With dielectric-dependent PBE0, we obtain for the a-Hf0.9Sm0.1O1.95/4H-SiC interface (remark: a learned potential made the glass; 4f levels left out) a computed forbidden gap width of the dielectric of 6.238 eV.

With dielectric-dependent PBE0, we obtain for amorphous Dy0.6Er0.4O1.5 on 4H-SiC (remark: a learned potential made the glass; 4f levels left out) a computed forbidden gap width of the dielectric of 5.582 eV.

Calculations on the a-Hf0.7La0.3O1.59N0.18/4H-SiC interface with dielectric-dependent PBE0 (remark: a learned potential made the glass) yield a computed forbidden gap width of the dielectric of 5.094 eV.

With dielectric-dependent PBE0, we obtain for amorphous Si0.7La0.3O1.85 on GaN (remark: a learned potential made the glass) a computed forbidden gap width of the dielectric of 7.903 eV.

With dielectric-dependent PBE0, we obtain for the a-TiO2/1L-MoSe2 interface (remark: a learned potential made the glass; this method failed its lab check) a computed forbidden gap width of the dielectric of 4.660 eV.

With dielectric-dependent PBE0, we obtain for amorphous Si0.8In0.2O1.9 on GaN (remark: a learned potential made the glass) a computed forbidden gap width of the dielectric of 7.092 eV.

Calculations on the a-Nb0.8Y0.2O2.3/Si interface with dielectric-dependent PBE0 (remark: a learned potential made the glass; this method failed its lab check) yield a computed forbidden gap width of the dielectric of 5.302 eV.

Calculations on the a-Al0.9B0.1O1.5/4H-SiC interface with dielectric-dependent PBE0 (remark: a learned potential made the glass) yield a computed forbidden gap width of the dielectric of 7.371 eV.

Calculations on the a-InLaO3/4H-SiC interface with dielectric-dependent PBE0 (remark: a learned potential made the glass) yield a computed forbidden gap width of the dielectric of 3.831 eV.

Calculations on the a-Zr0.8Y0.2O1.9/4H-SiC interface with dielectric-dependent PBE0 (remark: a learned potential made the glass) yield a computed forbidden gap width of the dielectric of 5.593 eV.

With dielectric-dependent PBE0, we obtain for the a-Si0.6Sc0.4O1.8/GaN interface (remark: a learned potential made the glass) a computed forbidden gap width of the dielectric of 7.853 eV.

With dielectric-dependent PBE0, we obtain for the a-Nb0.8Ho0.2O2.3/GaN interface (remark: a learned potential made the glass; 4f levels left out) a computed forbidden gap width of the dielectric of 5.311 eV.

With dielectric-dependent PBE0, we obtain for the a-La0.9Ca0.1O1.45/Si interface (remark: a learned potential made the glass; this method failed its lab check) a computed forbidden gap width of the dielectric of 4.762 eV.

With dielectric-dependent PBE0, we obtain for the a-Zn0.7Zr0.3O1.3/Si interface (remark: a learned potential made the glass; this method failed its lab check) a computed forbidden gap width of the dielectric of 4.201 eV.

Calculations on the a-B2O3/SiGe interface with dielectric-dependent PBE0 (remark: a learned potential made the glass; this method failed its lab check) yield a computed forbidden gap width of the dielectric of 10.384 eV.

Calculations on the a-Ca0.7Si0.3O1.11N0.12/InP interface with dielectric-dependent PBE0 (remark: a learned potential made the glass; this method failed its lab check) yield a computed forbidden gap width of the dielectric of 5.058 eV.